At the r²SCAN+rVV10 level, a neutral Bi atom on Si's site in hydrogen-passivated silicon (001) 2×1 surface at +3.0% strain parallel to the surface (A = 2.51 nm² per surface cell) shows an average Bi-host bond distance d_avg (surface atomic layer) of 2.71 Å, a d_mean of the Bi–host bonds, Bi in the 2nd atomic layer of 2.73 Å, a mean bond length of Bi to its host neighbors in the third layer, inter-row site of 2.70 Å, a mean Bi–host bond distance at a third-layer site beneath a dimer row of 2.65 Å, a d̄(Bi–host), fourth layer, inter-row site of 2.68 Å and a ⟨d(Bi–host)⟩, layer 4, under a dimer row of 2.62 Å.

According to ωB97M-V/SMD//B3LYP-D4, the first transition state in the wet etching of Ta2O5 by F⁻(aq), modeled as Ta-O bond breaking in the TaO(OH)2-OTaO(OH)2 cluster (no further explicit waters, etchant at 1 mol/L, a path on which the metal first binds the new group; at this point: Ta-F forms) has a WBI of the Ta–O bond to the leaving group of 0.84, an intrinsic atomic orbital partial charge on the central tantalum atom of 1.98 e, a charge of the departing O atom in the intrinsic atomic orbital basis of -0.84 e and a WBI(Ta–F, forming) of 0.07.

According to rev-vdW-DF2, As_Ga defect in a free-standing GaSe monolayer has a stable charge state at midgap Fermi level of 0.00 e.

At the rev-vdW-DF2 level, the band of the scissor of NH2 bonded to two Mo (one mode per cell) at the reacting site after the step NH3 → NH2* + H* (NH3 dissociates at a bond to H) on Mo(110)-(2×1)-O surface, 0.5 ML O in threefold hollows (in-plane cell area of 1.1 nm²) (remark: such values missed their lab check in r2SCAN+rVV10; the product may have lower forms) shows a harmonic vibrational frequency of 1508 cm-1.

According to PW6B95-D3(BJ)//ωB97X-D3(BJ), the pre-reaction complex of the gas-phase ligand exchange SiH(OCH3)3 + AlH3 → SiH2(OCH3)2 + AlH2(CH3O) (S = 0) (remark: not checked against measurements) has an enthalpy minus the summed enthalpies of the isolated reactants, all at 298 K of -96.0 kJ mol⁻¹.

At the HSE06 level, a pair made of Ge incorporated on the Ga sublattice and Ca incorporated on the Ga sublattice in GaN (charge +1, spin 1/2, about C1 symmetry, nucleus: N with 3 Ga at 1.96 to 1.98 Å and 1 Ca at 2.25 Å, with the most spin) shows an isotropic part of the nitrogen-14 hyperfine tensor of 28.6 MHz, a ¹⁴N anisotropic hyperfine constant b (A∥ = a + 2b) of 36.1 MHz, a quadrupolar coupling constant C_Q for nitrogen-14 of 4.00 MHz, an EFG asymmetry parameter η of 0.01, a net spin within the atom's Voronoi cell of 0.767 electrons and a site-projected net spin of s character (PAW sphere) of 0.020 electrons.

At the r²SCAN level, one carbon atom introduced into the amorphous WN structure (one cell, peak of the easiest percolating path (highest saddle), atoms nearby N 1.81 Å, W 2.02, 2.06, 2.08, 2.14, 2.28 Å, bare DFT energy without ZPE) (remark: not checked against measurements; an unconverged hop may be higher; for H in metallic glasses such barriers are mostly above the measured ones; a learned potential made the glass) shows an activation energy for permeation per atom, referenced to carbon in diamond of 3.60 eV.

At the LAK on r²SCAN geometries level, the O atom (of those within 4 Å) whose 1s level changes most at an O vacancy (charge +2) in a-In-Ga-O (cation ratio In:Ga = 2:1) (remark: such values missed their lab check; a learned potential made the glass; some sites aren't minima in HSE06; some sites include a lasting rearrangement of the glass) shows a ¹⁷O quadrupole coupling constant magnitude C_Q averaged over the 5 sites where the ¹⁷O bonds to 3 In of 4.87 MHz, a mean magnitude of the ¹⁷O quadrupolar coupling constant C_Q over the 6 sites coordinated by 3 In and 1 Ga of 3.08 MHz and a mean magnitude of the ¹⁷O quadrupolar coupling constant C_Q over the 4 sites coordinated by 1 In and 2 Ga of 5.31 MHz.